ε-Au3In (a < b setting) was studied in r²SCAN (remark: not checked against measurements), where its Au s contribution to the projected density of states at the Fermi level equals 22 %, its Au p contribution to the projected density of states at the Fermi level equals 10 %, its Au d contribution to the projected density of states at the Fermi level equals 24 %, its In s contribution to the projected density of states at the Fermi level equals 12 % and its In p contribution to the projected density of states at the Fermi level equals 31 %.
Within r²SCAN, ε-NTi2 (P42/mnm) (remark: not checked against measurements) is found to have a Ti s contribution to the projected density of states at the Fermi level of 4 %, a Ti p contribution to the projected density of states at the Fermi level of 1 %, a Ti d contribution to the projected density of states at the Fermi level of 91 % and a N p contribution to the projected density of states at the Fermi level of 4 %.